[PBEsol] Zn4ZrSrSi4 (P4mm) (remark: doubtful: it includes the strain energy of another functional's geometry): formation energy = -0.2 eV per atom